Computed values

Formula & System & Method & Remark & Result \\
\hline
oxalic-acid wet-etch step cleaving the Mo-O bond of MoO$_{2}$(OH)-OMoO$_{2}$OH, a cluster representing MoO$_{3}$, in water & 3 additional explicit water molecules, 1 M etchant, pathway in which the metal first binds the incoming group & LC-ωPBE-D3(BJ)/SMD//B3LYP-D4 & this method missed its lab check; no saddle was found, so a constrained structure stands in for it; includes the metal's uptake of water; the metal may hold too few waters; forms with a further bridge, which can be much lower, were left out & free energy of the second transition state (formation of the Mo–O bond) relative to the isolated reactants at 25 °C 23.4 kJ/mol \\
attack of aqueous HF$_{2}$⁻, accompanied by NH$_{4}$⁺, that breaks the Ge–Ge bond of the Ge cluster model GeH(GeH$_{3}$)$_{2}$-GeH$_{3}$ & microsolvated by 3 additional H2O, c(preassociated etchant) = 1 mol/L, direct path without an adduct & LC-ωPBE-D3(BJ)/SMD//B3LYP-D4 & this method missed its lab check; the vibrations don't confirm a saddle & Gibbs free energy change from the isolated reactants to the second transition state (hydrogen transfer) at 25 °C 167.6 kJ/mol \\
Si-N bond-breaking reaction in wet etching of silicon nitride by aqueous H$_{3}$PO$_{4}$ plus H$_{3}$O⁺ (cluster model Si(NH$_{2}$)$_{3}$-N(SiH$_{3}$)$_{2}$) & associative reaction path, 1 M etchant as a preformed complex, 3 added explicit waters & r²SCAN-D4/SMD//B3LYP-D4 & this method missed its lab check; in ωB97M-V/SMD it lies below a neighboring minimum, so is no barrier from that side & Gibbs free energy change from the isolated reactants to the second transition state (hydrogen transfer) at 25 °C -85.6 kJ/mol \\
Si–O bond cleavage by aqueous HF$_{2}$⁻ in the low-k organosilicate cluster model Si(CH$_{3}$)$_{2}$(OH)-OSi(OH)$_{3}$ & 3 additional explicit H₂O, etchant at 1 mol L⁻¹, associative reaction path & ωB97M-V/C-PCM//B3LYP-D4 & this method missed its lab check; no saddle was found, so a constrained structure stands in for it & Gibbs free energy of TS2 (Si–O bond cleavage with H transfer) relative to the separated reactants at 25 °C 79.4 kJ/mol \\
GeH(GeH$_{3}$)(OH)-GeH$_{3}$/H2O etch reaction (germanium cluster model, Ge-Ge bond breaking, H$_{3}$PO$_{4}$-assisted, aqueous) & 1 M etchant, +3 explicit H2O, direct reaction, no adduct formed & ωB97M-V/SMD//B3LYP-D4 & this method missed its lab check; in ωB97M-V/SMD it lies below a neighboring minimum, so is no barrier from that side & Gibbs free energy change from the isolated reactants to the second transition state (hydrogen transfer) at 25 °C 142.2 kJ/mol \\
the aqueous cleavage of the Sn-O bond of Sn(OH)-OSnOH (a cluster model of SnO) by H3PO4 & 3 further explicit waters, etchant at 1 mol/L, a path on which the metal first binds the new group & ωB97M-V/C-PCM//B3LYP-D4 & this method missed its lab check; no saddle was found, so a constrained structure stands in for it; includes the metal's uptake of water; the metal may hold too few waters; forms with a further bridge, which can be much lower, were left out & ΔG(isolated reactants → transition state 2) for cleavage of the Sn–O bond at 25 °C -93.1 kJ/mol \\
aqueous cleavage of the Si-O bond of Si(OH)2-O in the ring Si(OH)2O(Si(OH)2O) (a cluster model of strained SiO2) by water (helped by H3PO4) & 3 additional explicit H₂O, etchant at 1 mol L⁻¹, associative reaction path & PBE0-D3(BJ)/SMD//B3LYP-D4 & this method missed its lab check & Gibbs free energy change from the isolated reactants to the second transition state (hydrogen transfer) at 25 °C 10.4 kJ/mol; free energy of intermediate 2 (an adduct) with respect to the isolated reactants at 25 °C 13.0 kJ/mol \\
the aqueous oxidation of the Si-H bond of Si(OSiH3)2(SiH3)-H (a cluster model of silicon's native oxide) by H2O2 with NH3 & 3 further explicit waters, etchant at 1 mol/L, its parts already together, multistep oxidation & ωB97M-V/SMD//B3LYP-D4 & this method missed its lab check; probably too high, as this functional overestimates saddles with a long O-O bond & free energy of the second transition state (H–O bond forming, Si–H and O–O bonds breaking, hydrogen transfer) with respect to the isolated reactants at 25 °C 82.8 kJ/mol \\
the aqueous cleavage of the Si-N bond of Si(CH3)3-NHSiH3 (a cluster model of SiCN) by water (helped by NH3) & 3 further explicit waters, etchant at 1 mol/L, associative path & PBE0-D3(BJ)/SMD//B3LYP-D4 & this method missed its lab check; in ωB97M-V/SMD it lies below a neighboring minimum, so is no barrier from that side & Gibbs free energy of TS2 (Si–N bond cleavage with H transfer) relative to the separated reactants at 25 °C 101.7 kJ/mol \\
SiF$_{3}$–NHSi(CH$_{3}$)$_{3}$ + H2O (aqueous Si–N cleavage, SiCN cluster model) & neat H₂O, associative path, 3 added explicit H₂O & r²SCAN-D4/SMD//B3LYP-D4 & this method missed its lab check; in ωB97M-V/SMD it lies below a neighboring minimum, so is no barrier from that side & Gibbs free energy change from the isolated reactants to the second transition state (hydrogen transfer) at 25 °C 14.0 kJ/mol; TS3 free energy referenced to the free reactants (H transfer, 25 °C) 7.2 kJ/mol \\